## gas-phase DEA reaction AlH$_{3}$(PH$_{3}$) + e⁻ → AlH$_{2}$(PH$_{3}$)⁻ + H
r2SCAN-D4//ωB97X-D3(BJ) results
remark: not checked against measurements
0 K thermochemical threshold energy: 2.61 eV

## the gas-phase dissociative ionization e⁻ + SnMe3(NCO) → SnMe3⁺ + NCO + 2 e⁻
r2SCAN-D4//ωB97X-D3(BJ) results
remark: not checked against measurements
0 K thermochemical threshold energy: 10.42 eV